Computed values

At the HSE06 level, an Y-on-C substitution (YC) in 4H-SiC (space group P6_3mc, #186) (4H phase, k site of the C sublattice, net charge +3, off-center relaxation of Y to a vacancy–interstitial-type geometry) (remark: from a small supercell, whose images affect the defect strongly) shows a minimum yttrium–silicon separation within the combined coordination environment of Y and its starting site of 2.34 Å, an Y–Si stretching force constant for the nearest Si among the neighbors of Y and of its initial site of 15.3 eV/Å², a 2nd shortest Y–Si distance, counting neighbors of Y and of its unrelaxed position of 2.37 Å, a spring constant for stretching between yttrium and the 2nd closest silicon atom adjacent to it or to its initial position of 17.9 eV/Å², a d(Y–C) for the 2 closest C neighboring Y or its starting site of 2.41 Å and a k_stretch(Y–C) for the 2 nearest C neighbouring Y or its starting site of 6.1 eV/Å².